Relaxed structures from a DFT study of S on Ge's site next to interstitial F in Ge (Fd-3m)

They can include metastable forms and reference structures, such as a clean host or a free molecule. Learned potentials proposed many of the starting structures, and made any amorphous part.

A periodic cell (FGe215S, charge -1), relaxed in HSE06:
217
Lattice="-16.9712 0.0001 0 -0.0001 16.9732 0 0 0 -16.9735" pbc="T T T"
Ge -16.276 0.689 -16.254
Ge -10.621 0.712 -16.269
Ge -4.949 0.723 -16.28
Ge -13.442 3.526 -16.261
Ge -7.776 3.536 -16.269
Ge -2.122 3.542 -16.267
Ge -10.592 6.356 -16.269
Ge -4.961 6.367 -16.274
Ge -13.434 9.18 -16.252
Ge -7.817 9.198 -16.306
Ge -2.163 9.231 -16.261
Ge -10.613 12.027 -16.279
Ge -5.021 12.06 -16.336
Ge -13.449 14.847 -16.262
Ge -7.803 14.87 -16.286
Ge -16.257 6.394 -16.25
Ge -16.301 12.012 -16.232
Ge -2.136 14.775 -16.19
Ge -6.359 2.132 -14.851
Ge -0.713 2.121 -14.852
Ge -3.538 4.96 -14.858
Ge -12.004 7.767 -14.852
Ge -6.443 7.756 -14.907
Ge -9.203 10.614 -14.866
Ge -3.666 10.639 -14.929
Ge -12.016 13.445 -14.861
Ge -6.4 13.46 -14.875
Ge -9.203 16.282 -14.856
Ge -3.546 16.278 -14.862
Ge -12.038 2.108 -14.842
Ge -9.194 4.933 -14.843
Ge -14.85 4.95 -14.85
Ge -0.741 7.813 -14.847
Ge -14.837 10.633 -14.841
Ge -14.874 16.238 -14.84
Ge -0.77 13.305 -14.72
Ge -5.061 9.196 -13.542
Ge -7.8 12.04 -13.455
Ge -5.021 14.921 -13.476
Ge -13.457 0.69 -13.431
Ge -7.793 0.732 -13.445
Ge -2.125 0.707 -13.438
Ge -16.27 3.54 -13.44
Ge -10.604 3.513 -13.437
Ge -4.941 3.549 -13.436
Ge -13.374 6.308 -13.448
Ge -7.781 6.349 -13.432
Ge -2.125 6.382 -13.446
Ge -16.143 9.1 -13.436
Ge -10.594 9.188 -13.442
Ge -13.399 12.018 -13.433
Ge -16.301 14.817 -13.427
Ge -10.613 14.863 -13.442
Ge -2.353 11.911 -13.327
Ge -3.488 7.951 -12.159
Ge -3.666 13.513 -12.055
Ge -14.858 2.121 -12.022
Ge -9.173 2.144 -12.015
Ge -3.533 2.127 -12.023
Ge -11.99 4.917 -12.005
Ge -6.289 5.013 -12.011
Ge -0.718 4.952 -12.028
Ge -14.749 7.701 -12.009
Ge -9.185 7.776 -12.022
Ge -11.997 10.6 -12.015
Ge -6.386 10.632 -12.047
Ge -14.837 13.426 -12.048
Ge -9.203 13.451 -12.029
Ge -12.026 16.266 -12.018
Ge -6.399 16.304 -12.023
Ge -0.717 16.262 -12.02
Ge -2.348 10.117 -11.532
S -0.036 9.992 -11.407
Ge -16.266 0.702 -10.609
Ge -10.606 0.723 -10.61
Ge -4.951 0.714 -10.611
Ge -13.424 3.512 -10.602
Ge -2.115 3.534 -10.602
Ge -7.734 3.574 -10.617
Ge -16.213 6.309 -10.625
Ge -10.589 6.357 -10.604
Ge -4.837 6.488 -10.634
Ge -13.396 9.179 -10.594
Ge -7.773 9.204 -10.619
Ge -10.595 12.027 -10.603
Ge -5.061 12.127 -10.611
Ge -13.434 14.837 -10.595
Ge -2.163 14.846 -10.646
Ge -7.817 14.89 -10.613
Ge -16.143 12.021 -10.515
F -1.919 8.324 -9.741
Ge -3.488 10.743 -9.366
Ge -12.013 2.116 -9.182
Ge -6.352 2.137 -9.195
Ge -0.704 2.114 -9.188
Ge -14.826 4.913 -9.173
Ge -9.164 4.956 -9.192
Ge -3.501 4.983 -9.2
Ge -11.997 7.762 -9.177
Ge -6.334 7.802 -9.217
Ge -9.185 10.607 -9.191
Ge -12.004 13.437 -9.182
Ge -0.741 13.432 -9.228
Ge -6.443 13.491 -9.171
Ge -14.844 16.266 -9.197
Ge -9.207 16.293 -9.187
Ge -3.542 16.264 -9.198
Ge -14.749 10.594 -9.116
Ge -0.516 7.526 -8.941
Ge -4.837 9.219 -7.903
Ge -13.42 0.691 -7.771
Ge -7.771 0.721 -7.783
Ge -2.121 0.699 -7.781
Ge -16.246 3.499 -7.758
Ge -10.59 3.54 -7.783
Ge -4.931 3.559 -7.797
Ge -13.424 6.353 -7.768
Ge -7.743 6.378 -7.793
Ge -10.589 9.189 -7.772
Ge -7.781 12.016 -7.764
Ge -2.125 12.031 -7.797
Ge -16.257 14.835 -7.809
Ge -10.592 14.854 -7.771
Ge -4.961 14.859 -7.782
Ge -16.213 9.21 -7.725
Ge -13.374 12.033 -7.723
Ge -2.076 6.216 -7.631
Ge -9.186 2.125 -6.364
Ge -3.53 2.125 -6.372
Ge -12.006 4.943 -6.358
Ge -6.347 4.957 -6.372
Ge -9.164 7.777 -6.371
Ge -3.501 7.785 -6.398
Ge -6.29 10.596 -6.428
Ge -0.718 10.613 -6.367
Ge -14.85 13.435 -6.366
Ge -3.538 13.443 -6.375
Ge -0.703 16.25 -6.377
Ge -12.015 16.253 -6.352
Ge -6.366 16.274 -6.364
Ge -14.832 2.094 -6.347
Ge -14.826 7.758 -6.328
Ge -11.99 10.59 -6.332
Ge -9.194 13.428 -6.348
Ge -0.664 4.834 -6.249
Ge -4.95 0.718 -4.958
Ge -7.769 3.543 -4.958
Ge -10.59 6.368 -4.955
Ge -4.931 6.382 -4.974
Ge -7.734 9.202 -4.989
Ge -16.27 12.025 -4.955
Ge -4.941 12.021 -4.964
Ge -7.776 14.854 -4.951
Ge -2.123 14.852 -4.957
Ge -16.262 0.685 -4.942
Ge -10.601 0.707 -4.95
Ge -13.424 3.528 -4.943
Ge -2.123 3.463 -4.878
Ge -16.246 6.343 -4.914
Ge -13.424 9.187 -4.927
Ge -2.115 9.187 -4.949
Ge -10.604 12.022 -4.928
Ge -13.442 14.846 -4.941
Ge -6.352 7.78 -3.552
Ge -9.173 10.6 -3.559
Ge -12.016 2.114 -3.529
Ge -6.364 2.126 -3.541
Ge -0.7 2.063 -3.479
Ge -14.832 4.932 -3.509
Ge -9.186 4.949 -3.54
Ge -3.531 4.957 -3.54
Ge -12.013 7.767 -3.531
Ge -0.704 7.773 -3.529
Ge -14.858 10.607 -3.536
Ge -3.533 10.608 -3.542
Ge -12.038 13.427 -3.523
Ge -6.359 13.436 -3.547
Ge -0.714 13.437 -3.536
Ge -14.856 16.252 -3.518
Ge -9.194 16.264 -3.535
Ge -3.534 16.274 -3.546
Ge -13.439 0.703 -2.118
Ge -7.779 0.711 -2.126
Ge -2.125 0.659 -2.074
Ge -16.262 3.527 -2.1
Ge -10.601 3.535 -2.122
Ge -4.95 3.543 -2.133
Ge -13.42 6.356 -2.106
Ge -7.771 6.368 -2.136
Ge -2.121 6.366 -2.114
Ge -16.266 9.194 -2.117
Ge -10.607 9.195 -2.138
Ge -4.951 9.196 -2.129
Ge -13.457 12.016 -2.105
Ge -7.793 12.03 -2.147
Ge -2.125 12.023 -2.122
Ge -16.276 14.839 -2.103
Ge -10.621 14.853 -2.127
Ge -4.949 14.864 -2.138
Ge -14.856 2.104 -0.694
Ge -9.194 2.12 -0.706
Ge -3.534 2.132 -0.716
Ge -12.015 4.937 -0.694
Ge -6.366 4.949 -0.716
Ge -0.703 4.962 -0.691
Ge -14.844 7.782 -0.708
Ge -9.207 7.772 -0.735
Ge -3.542 7.782 -0.706
Ge -12.026 10.603 -0.707
Ge -6.399 10.608 -0.745
Ge -0.717 10.605 -0.704
Ge -14.874 13.424 -0.68
Ge -9.203 13.441 -0.723
Ge -3.546 13.447 -0.72
Ge -12.031 16.262 -0.704
Ge -6.365 16.273 -0.715
Ge -0.725 16.205 -0.647

A periodic cell (FGe215S, net moment 1 μB), relaxed in HSE06:
217
Lattice="-16.9712 0.0001 0 -0.0001 16.9732 0 0 0 -16.9735" pbc="T T T"
Ge -16.271 0.71 -16.265
Ge -10.605 0.7 -16.272
Ge -4.942 0.693 -16.276
Ge -13.442 3.528 -16.275
Ge -7.773 3.523 -16.28
Ge -16.268 6.366 -16.256
Ge -10.608 6.351 -16.294
Ge -4.953 6.351 -16.284
Ge -13.411 9.186 -16.29
Ge -7.84 9.198 -16.331
Ge -2.114 9.188 -16.281
Ge -16.258 12.014 -16.267
Ge -10.608 12.025 -16.274
Ge -4.944 12.022 -16.266
Ge -7.773 14.847 -16.271
Ge -13.437 14.853 -16.269
Ge -2.132 3.568 -16.234
Ge -2.115 14.821 -16.247
Ge -6.465 7.742 -14.963
Ge -12.032 2.107 -14.862
Ge -6.359 2.104 -14.869
Ge -14.845 4.948 -14.855
Ge -9.208 4.926 -14.876
Ge -12.003 7.772 -14.872
Ge -14.803 10.614 -14.883
Ge -9.196 10.613 -14.862
Ge -3.534 10.584 -14.866
Ge -12.016 13.444 -14.859
Ge -6.363 13.432 -14.852
Ge -14.861 16.259 -14.856
Ge -9.187 16.261 -14.858
Ge -3.53 16.254 -14.853
Ge -0.711 2.129 -14.849
Ge -3.535 5.004 -14.799
Ge -0.705 7.797 -14.841
Ge -0.713 13.381 -14.814
Ge -5.101 9.197 -13.606
Ge -10.608 3.509 -13.452
Ge -4.953 3.518 -13.451
Ge -13.399 6.346 -13.457
Ge -7.809 6.341 -13.462
Ge -16.175 9.17 -13.481
Ge -10.6 9.188 -13.45
Ge -13.448 0.701 -13.441
Ge -7.767 0.693 -13.442
Ge -2.118 0.7 -13.441
Ge -16.268 3.546 -13.437
Ge -2.114 6.451 -13.352
Ge -2.125 11.941 -13.37
Ge -13.417 12.026 -13.441
Ge -7.786 12.027 -13.438
Ge -16.268 14.837 -13.437
Ge -4.936 14.833 -13.438
Ge -10.608 14.857 -13.442
Ge -3.937 7.65 -12.153
Ge -6.465 4.84 -12.061
Ge -14.854 2.123 -12.025
Ge -9.221 2.073 -12.035
Ge -3.535 2.113 -12.03
Ge -12.003 4.931 -12.031
Ge -0.705 4.962 -12.006
Ge -14.791 7.763 -12.04
Ge -9.194 7.77 -12.032
Ge -12.003 10.608 -12.03
Ge -6.371 10.605 -12.044
Ge -0.507 10.604 -12.022
Ge -9.195 13.446 -12.029
Ge -3.537 13.415 -12.004
Ge -14.824 13.45 -12.027
Ge -12.031 16.261 -12.029
Ge -6.354 16.251 -12.026
Ge -0.705 16.258 -12.024
F -4.226 8.946 -10.857
S -1.619 9.131 -10.671
Ge -16.259 0.7 -10.612
Ge -10.62 0.679 -10.608
Ge -4.945 0.698 -10.612
Ge -13.411 3.513 -10.617
Ge -7.84 3.472 -10.604
Ge -2.114 3.521 -10.615
Ge -5.101 6.197 -10.606
Ge -16.175 6.321 -10.633
Ge -10.6 6.353 -10.615
Ge -13.407 9.192 -10.61
Ge -7.77 9.178 -10.624
Ge -10.592 12.021 -10.611
Ge -4.946 11.998 -10.599
Ge -16.2 12.067 -10.562
Ge -7.776 14.85 -10.609
Ge -2.114 14.842 -10.609
Ge -13.423 14.853 -10.604
Ge -12.011 2.106 -9.194
Ge -6.358 2.116 -9.2
Ge -0.699 2.113 -9.197
Ge -14.803 4.919 -9.188
Ge -9.196 4.941 -9.189
Ge -3.533 4.937 -9.219
Ge -12.003 7.773 -9.194
Ge -6.37 7.759 -9.198
Ge -0.507 7.781 -9.198
Ge -14.794 10.621 -9.181
Ge -9.176 10.599 -9.204
Ge -3.498 10.623 -9.18
Ge -11.999 13.441 -9.196
Ge -6.358 13.428 -9.206
Ge -0.705 13.445 -9.173
Ge -14.843 16.265 -9.193
Ge -9.184 16.265 -9.197
Ge -3.53 16.258 -9.195
Ge -2.125 6.433 -7.862
Ge -13.434 0.707 -7.778
Ge -7.769 0.704 -7.781
Ge -2.117 0.703 -7.781
Ge -16.258 3.536 -7.789
Ge -10.608 3.528 -7.778
Ge -4.944 3.536 -7.781
Ge -13.417 6.362 -7.777
Ge -7.786 6.364 -7.776
Ge -10.592 9.191 -7.782
Ge -4.946 9.204 -7.804
Ge -13.4 12.037 -7.765
Ge -7.767 12.017 -7.786
Ge -2.125 12.051 -7.752
Ge -4.945 14.841 -7.785
Ge -16.255 14.859 -7.772
Ge -10.593 14.855 -7.779
Ge -16.2 9.241 -7.736
Ge -14.851 2.122 -6.364
Ge -9.186 2.117 -6.369
Ge -3.533 2.119 -6.37
Ge -12.016 4.943 -6.359
Ge -6.363 4.95 -6.371
Ge -0.713 4.989 -6.422
Ge -14.824 7.776 -6.352
Ge -9.195 7.773 -6.357
Ge -3.536 7.798 -6.387
Ge -11.999 10.607 -6.361
Ge -6.358 10.596 -6.374
Ge -0.705 10.63 -6.357
Ge -14.841 13.44 -6.363
Ge -9.182 13.432 -6.371
Ge -12.017 16.264 -6.368
Ge -6.355 16.259 -6.371
Ge -0.704 16.27 -6.358
Ge -3.528 13.461 -6.342
Ge -10.602 0.704 -4.955
Ge -4.944 0.703 -4.954
Ge -7.773 3.532 -4.956
Ge -2.115 3.556 -4.981
Ge -16.268 6.366 -4.966
Ge -4.936 6.365 -4.97
Ge -7.776 9.194 -4.953
Ge -2.114 9.194 -4.96
Ge -4.945 12.017 -4.962
Ge -7.77 14.847 -4.956
Ge -16.263 0.711 -4.947
Ge -13.437 3.534 -4.95
Ge -10.608 6.361 -4.946
Ge -13.423 9.199 -4.95
Ge -16.255 12.031 -4.944
Ge -10.593 12.024 -4.948
Ge -13.43 14.854 -4.949
Ge -2.12 14.875 -4.927
Ge -6.354 7.776 -3.551
Ge -12.019 2.117 -3.541
Ge -6.361 2.114 -3.544
Ge -0.71 2.134 -3.545
Ge -14.861 4.947 -3.544
Ge -9.187 4.945 -3.541
Ge -3.53 4.95 -3.549
Ge -12.031 7.773 -3.542
Ge -0.705 7.779 -3.544
Ge -14.843 10.61 -3.537
Ge -9.184 10.605 -3.537
Ge -3.53 10.607 -3.544
Ge -12.017 13.435 -3.538
Ge -6.355 13.432 -3.544
Ge -0.704 13.445 -3.533
Ge -14.848 16.267 -3.536
Ge -9.188 16.259 -3.543
Ge -3.531 16.287 -3.516
Ge -10.62 9.194 -2.15
Ge -13.433 0.705 -2.124
Ge -7.775 0.7 -2.129
Ge -2.119 0.727 -2.102
Ge -16.271 3.538 -2.12
Ge -10.605 3.531 -2.129
Ge -4.942 3.527 -2.137
Ge -13.448 6.361 -2.128
Ge -7.768 6.36 -2.137
Ge -2.118 6.362 -2.129
Ge -16.259 9.191 -2.13
Ge -4.945 9.191 -2.131
Ge -13.434 12.024 -2.122
Ge -7.769 12.022 -2.125
Ge -2.117 12.021 -2.126
Ge -10.602 14.848 -2.125
Ge -4.944 14.849 -2.127
Ge -16.263 14.856 -2.118
Ge -9.221 7.768 -0.757
Ge -14.855 2.116 -0.714
Ge -9.193 2.113 -0.716
Ge -3.534 2.142 -0.687
Ge -12.032 4.941 -0.722
Ge -6.359 4.934 -0.725
Ge -0.711 4.954 -0.7
Ge -14.854 7.778 -0.707
Ge -3.535 7.773 -0.716
Ge -12.011 10.609 -0.723
Ge -6.359 10.603 -0.713
Ge -0.699 10.606 -0.716
Ge -14.851 13.439 -0.707
Ge -9.186 13.434 -0.712
Ge -3.533 13.433 -0.711
Ge -12.019 16.261 -0.712
Ge -6.361 16.258 -0.716
Ge -0.71 16.257 -0.695
